Q: What does r²SCAN+rVV10 give for tetragonal (P42/nmc) Hf0.5Zr0.5O2 co-doped with La on 6.25% and Si on 3.12% of the cation sites, with compensating vacancies on 1.56% of the O sites (cell and ions relaxed to zero stress, single Zr15Hf14La2SiO63 SQS cell)?
A: The mean atomic charge of La from Bader analysis is 2.16 e, the mean atomic charge of Hf from Bader analysis is 2.73 e, the mean atomic charge of Zr from Bader analysis is 2.69 e, the mean atomic charge of Si from Bader analysis is 3.31 e and the mean atomic charge of O from Bader analysis is -1.37 e.

Q: What does r²SCAN+rVV10 give for the antipolar Pbca phase of ZrO2 with 6.25% of the cations replaced by La, another 3.12% by Ti and 1.56% of the O atoms removed for charge compensation (cell and ions relaxed to zero stress, single Zr29La2TiO63 SQS cell)?
A: The mean atomic charge of La from Bader analysis is 2.14 e, the mean atomic charge of Zr from Bader analysis is 2.68 e, the mean atomic charge of Ti from Bader analysis is 2.35 e and the mean atomic charge of O from Bader analysis is -1.34 e.

Q: What does r²SCAN+rVV10 give for antipolar orthorhombic (Pbca) ZrO2 with La on 12.5% of the cation sites and compensating vacancies on 3.12% of the O sites, with the dopants filling adjacent cation planes in turn, normal to the polar phase's b axis (no external stress, supercell composition Zr28La4O62)?
A: The mean atomic charge of La from Bader analysis is 2.13 e, the mean atomic charge of Zr from Bader analysis is 2.68 e and the mean atomic charge of O from Bader analysis is -1.35 e.

Q: What does r²SCAN+rVV10 give for P21/c-phase ZrO2 with 6.25% of cation sites La, 3.12% of cation sites Ce and 1.56% of O sites vacant to compensate charge (cell and ions relaxed to zero stress, single Zr29La2CeO63 SQS cell)?
A: The mean atomic charge of La from Bader analysis is 2.14 e, the mean atomic charge of Zr from Bader analysis is 2.68 e, the mean atomic charge of Ce from Bader analysis is 2.39 e and the mean atomic charge of O from Bader analysis is -1.34 e.

Task: estimate the r²SCAN+rVV10 result for HfO2:La (Pca2₁, 12.5% cation-site substitution, 3.12% of O sites vacant for charge balance) ((001) film, 0% epitaxial strain, one Hf28La4O62 SQS supercell).
Answer: mean atomic charge of La from Bader analysis 2.15 e, mean atomic charge of Hf from Bader analysis 2.72 e and mean atomic charge of O from Bader analysis -1.37 e

Q: What does r²SCAN+rVV10 give for P21/c-phase Hf0.5Zr0.5O2 with 6.25% of cation sites La, 3.12% of cation sites Ge and 1.56% of O sites vacant to compensate charge (cell and ions relaxed to zero stress, single Zr15Hf14La2GeO63 SQS cell)?
A: The mean atomic charge of La from Bader analysis is 2.14 e, the mean atomic charge of Hf from Bader analysis is 2.71 e, the mean atomic charge of Zr from Bader analysis is 2.68 e, the mean atomic charge of Ge from Bader analysis is 2.52 e and the mean atomic charge of O from Bader analysis is -1.35 e.

Q: What does r²SCAN+rVV10 give for Pca21-phase HfO2 doped with 12.5% La and 6.25% Ce (cation-site basis) and containing 3.12% compensating O vacancies (O-site basis) (cell and ions relaxed to zero stress, single Hf26La4Ce2O62 SQS cell) (remark: the polar phase is strongly distorted)?
A: The mean atomic charge of La from Bader analysis is 2.15 e, the mean atomic charge of Hf from Bader analysis is 2.72 e, the mean atomic charge of Ce from Bader analysis is 2.40 e and the mean atomic charge of O from Bader analysis is -1.36 e.

Q: What does r²SCAN+rVV10 give for (La, Ta) co-doped monoclinic HfO2 (P21/c) with 6.25% La and 6.25% Ta on the cation sites (epitaxial constraint: polar phase (001), biaxial strain -2%, orientation of lowest energy for this phase, 1 SQS, Hf28La2Ta2O64)?
A: The mean atomic charge of La from Bader analysis is 2.13 e, the mean atomic charge of Hf from Bader analysis is 2.71 e, the mean atomic charge of Ta from Bader analysis is 3.03 e and the mean atomic charge of O from Bader analysis is -1.35 e.

Q: What does r²SCAN+rVV10 give for Hf0.5Zr0.5O2:La (Pca2₁, 12.5% cation-site substitution, 3.12% of O sites vacant for charge balance) ((001) film, 0% epitaxial strain, one Hf14Zr14La4O62 SQS supercell)?
A: The mean atomic charge of La from Bader analysis is 2.15 e, the mean atomic charge of Hf from Bader analysis is 2.72 e, the mean atomic charge of Zr from Bader analysis is 2.67 e and the mean atomic charge of O from Bader analysis is -1.36 e.

Q: What does r²SCAN+rVV10 give for tetragonal (P42/nmc) ZrO2 co-doped with La on 6.25% and Gd on 6.25% of the cation sites, with compensating vacancies on 3.12% of the O sites (cell and ions relaxed to zero stress, single Zr28La2Gd2O62 SQS cell)?
A: The mean atomic charge of La from Bader analysis is 2.15 e, the mean atomic charge of Zr from Bader analysis is 2.69 e, the mean atomic charge of Gd from Bader analysis is 2.22 e and the mean atomic charge of O from Bader analysis is -1.36 e.

Task: estimate the r²SCAN+rVV10 result for (La, Ta) co-doped monoclinic HfO2 (P21/c) with 3.12% La and 3.12% Ta on the cation sites (cell and ions relaxed to zero stress, single Hf30LaTaO64 SQS cell).
Answer: mean atomic charge of La from Bader analysis 2.14 e, mean atomic charge of Hf from Bader analysis 2.72 e, mean atomic charge of Ta from Bader analysis 3.04 e and mean atomic charge of O from Bader analysis -1.36 e

Task: estimate the r²SCAN+rVV10 result for La/Nb co-substituted Pca2₁ HfO2 (La on 12.5% of cation sites, Nb on 12.5% of cation sites) (cell and ions relaxed to zero stress, single Hf24La4Nb4O64 SQS cell).
Answer: mean atomic charge of La from Bader analysis 2.14 e, mean atomic charge of Hf from Bader analysis 2.73 e, mean atomic charge of Nb from Bader analysis 2.86 e and mean atomic charge of O from Bader analysis -1.33 e

Q: What does r²SCAN+rVV10 give for antipolar orthorhombic (Pbca) Hf0.5Zr0.5O2 with La on 12.5% of the cation sites, Ce on 6.25% of the cation sites and compensating vacancies on 3.12% of the O sites (stress-free, one quasi-random Hf13Zr13La4Ce2O62 cell) (remark: the antipolar phase is strongly distorted)?
A: The mean atomic charge of La from Bader analysis is 2.15 e, the mean atomic charge of Hf from Bader analysis is 2.72 e, the mean atomic charge of Zr from Bader analysis is 2.68 e, the mean atomic charge of Ce from Bader analysis is 2.40 e and the mean atomic charge of O from Bader analysis is -1.35 e.

Q: What does r²SCAN+rVV10 give for polar orthorhombic (Pca21) HfO2 with La on 6.25% of the cation sites and compensating vacancies on 1.56% of the O sites ((001) film at +1% biaxial strain, one quasi-random Hf30La2O63 cell)?
A: The mean atomic charge of La from Bader analysis is 2.14 e, the mean atomic charge of Hf from Bader analysis is 2.73 e and the mean atomic charge of O from Bader analysis is -1.37 e.

Task: estimate the r²SCAN+rVV10 result for polar orthorhombic (Pca21) ZrO2 with La on 3.12% of the cation sites, Ga on 3.12% of the cation sites and compensating vacancies on 1.56% of the O sites (stress-free, one quasi-random Zr30LaGaO63 cell).
Answer: mean atomic charge of La from Bader analysis 2.12 e, mean atomic charge of Zr from Bader analysis 2.68 e, mean atomic charge of Ga from Bader analysis 1.99 e and mean atomic charge of O from Bader analysis -1.34 e

Q: What does r²SCAN+rVV10 give for ZrO2 in the tetragonal P42/nmc structure with La replacing 6.25% of the cations, charge-balanced by vacancies on 1.56% of the O sites (epitaxial constraint: polar phase (111), biaxial strain +1%, orientation of lowest energy for this phase, 1 SQS, Zr30La2O63)?
A: The mean atomic charge of La from Bader analysis is 2.15 e, the mean atomic charge of Zr from Bader analysis is 2.69 e and the mean atomic charge of O from Bader analysis is -1.35 e.

Task: estimate the r²SCAN+rVV10 result for monoclinic (P21/c) ZrO2 with La on 6.25% of the cation sites, compensating vacancies on 1.56% of the O sites and uncompensated vacancies on 3.12% of the O sites (stress-free, one quasi-random Zr30La2O61 cell).
Answer: mean atomic charge of La from Bader analysis 2.04 e, mean atomic charge of Zr from Bader analysis 2.60 e and mean atomic charge of O from Bader analysis -1.35 e

Task: estimate the r²SCAN+rVV10 result for (La, Ta) co-doped monoclinic ZrO2 (P21/c) with 6.25% La and 6.25% Ta on the cation sites (epitaxial constraint: polar phase (001), biaxial strain -2%, orientation of lowest energy for this phase, 1 SQS, Zr28La2Ta2O64).
Answer: mean atomic charge of La from Bader analysis 2.13 e, mean atomic charge of Zr from Bader analysis 2.68 e, mean atomic charge of Ta from Bader analysis 3.03 e and mean atomic charge of O from Bader analysis -1.33 e

Q: What does r²SCAN+rVV10 give for (La, Nb) co-doped monoclinic HfO2 (P21/c) with 6.25% La and 6.25% Nb on the cation sites (epitaxial constraint: polar phase (001), biaxial strain +2%, orientation of lowest energy for this phase, 1 SQS, Hf28La2Nb2O64)?
A: The mean atomic charge of La from Bader analysis is 2.14 e, the mean atomic charge of Hf from Bader analysis is 2.72 e, the mean atomic charge of Nb from Bader analysis is 2.88 e and the mean atomic charge of O from Bader analysis is -1.35 e.

Task: estimate the r²SCAN+rVV10 result for the antipolar Pbca phase of Hf0.5Zr0.5O2 with 6.25% of the cations replaced by La, another 3.12% by Ti and 1.56% of the O atoms removed for charge compensation (cell and ions relaxed to zero stress, single Zr15Hf14La2TiO63 SQS cell).
Answer: mean atomic charge of La from Bader analysis 2.14 e, mean atomic charge of Hf from Bader analysis 2.72 e, mean atomic charge of Zr from Bader analysis 2.69 e, mean atomic charge of Ti from Bader analysis 2.35 e and mean atomic charge of O from Bader analysis -1.35 e

Q: What does r²SCAN+rVV10 give for Hf0.5Zr0.5O2:La (Pca2₁, 6.25% cation-site substitution, 1.56% of O sites vacant for charge balance) ((001) film, 0% epitaxial strain, one Hf15Zr15La2O63 SQS supercell)?
A: The mean atomic charge of La from Bader analysis is 2.14 e, the mean atomic charge of Hf from Bader analysis is 2.73 e, the mean atomic charge of Zr from Bader analysis is 2.68 e and the mean atomic charge of O from Bader analysis is -1.36 e.

Task: estimate the r²SCAN+rVV10 result for P21/c-phase Hf0.5Zr0.5O2 with 12.5% of cation sites La, 6.25% of cation sites Ge and 3.12% of O sites vacant to compensate charge (cell and ions relaxed to zero stress, single Hf13Zr13La4Ge2O62 SQS cell).
Answer: mean atomic charge of La from Bader analysis 2.15 e, mean atomic charge of Hf from Bader analysis 2.71 e, mean atomic charge of Zr from Bader analysis 2.67 e, mean atomic charge of Ge from Bader analysis 2.49 e and mean atomic charge of O from Bader analysis -1.35 e

Task: estimate the r²SCAN+rVV10 result for the antipolar Pbca phase of HfO2 with 12.5% of the cations replaced by La, another 6.25% by Ti and 3.12% of the O atoms removed for charge compensation (cell and ions relaxed to zero stress, single Hf26La4Ti2O62 SQS cell).
Answer: mean atomic charge of La from Bader analysis 2.15 e, mean atomic charge of Hf from Bader analysis 2.72 e, mean atomic charge of Ti from Bader analysis 2.32 e and mean atomic charge of O from Bader analysis -1.35 e

Task: estimate the r²SCAN+rVV10 result for the nonpolar Pbcn phase of HfO2 with 3.12% of the cations replaced by La, 3.12% by Gd and 1.56% of the O atoms removed for charge neutrality (cell and ions relaxed to zero stress, single Hf30LaGdO63 SQS cell).
Answer: mean atomic charge of La from Bader analysis 2.14 e, mean atomic charge of Hf from Bader analysis 2.73 e, mean atomic charge of Gd from Bader analysis 2.23 e and mean atomic charge of O from Bader analysis -1.37 e